With DFT-r2SCAN, we obtain for YPtAu2 in I-4m2 a principal component of the electric field gradient at the platinum site of -0.48 ×10²¹ V/m² and a (V_xx − V_yy)/V_zz at the Pt site of 0.00.

With r²SCAN+rVV10, we obtain for C12H12CoN4O4 in C2/c an avg. Bader vol. (Co) of 9.7 Å3, an avg. Bader vol. (C) of 9.8 Å3, an avg. Bader vol. (N) of 14.9 Å3 and an avg. Bader vol. (H) of 5.2 Å3.

With DFT-r2SCAN, we obtain for Sr2MnZrSe5 in Cmc2_1 a Néel point of 30 K and a spin-wave velocity along the slowest direction of 0.32 km/s.

With r²SCAN+rVV10 with HSE06 band edges, we obtain for R-3m Bi4Se3(0001) on R3m GeTe(11-20) (remark: this method failed a lab check: a barrier's change between two metals on one substrate) a hole barrier height of 0.14 eV.

Calculations on Cs2AgCl7 in I4/mmm with r²SCAN+rVV10 shifted to the HSE06 gap yield an α_dir(589 nm) of 36 per μm.

With r²SCAN with spin–orbit coupling, we obtain for FeIr2Ge4 in C2/m an Ir orbital moment for magnetization along the b axis of 0.019 Bohr magnetons, an orbital magnetic moment of iron with spins along [0.07 0 1] of 0.090 Bohr magnetons and an orbital magnetic moment of iridium with spins along [0.07 0 1] of 0.021 Bohr magnetons.

Calculations on Ca8AuAs5 in I-4 with r²SCAN+rVV10 yield a principal component of the electric field gradient at the gold site of -3.71 ×10²¹ V/m², a (V_xx − V_yy)/V_zz at the Au site of 0.00, an Au NQCC (absolute value) of 49.0 MHz and a maximum gold nuclear quadrupole resonance (NQR) frequency of 24.5 MHz.

Calculations on SrPtBi2 in Cmmm with r²SCAN+rVV10 yield a DOS at the Fermi level (SOC included) of 0.19 per eV per atom.

With r²SCAN+rVV10 with HSE06 band edges, we obtain for P63/mmc Zr(0001) on Pna21 BiInO3(100) (remark: this method failed a lab check: a barrier's change between two metals on one substrate) an electron barrier height of 1.20 eV.

Calculations on Mn on Hf's site in Ba2HfO4 in I4/mmm (in the growth that favours it most) with r²SCAN with HSE06 band edges (remark: further charges may be stable) yield a defect formation energy ΔH_D,q (q = 0, E_F = E_V) of 0.36 eV.

With r²SCAN+rVV10 with HSE06 band edges, we obtain for Re(0001) bonded to berlinite-type AlPO4(10−12) an electron barrier height of 2.81 eV.

With DFT-r2SCAN, we obtain for alpha-quartz-type BeF2 a largest component of the Pockels tensor of 0.09 pm/V, a largest EO figure of merit n³r of 0.22 pm/V and a maximum electro-optic figure of merit n³r/ε (ε along the field) of 0.06 pm/V.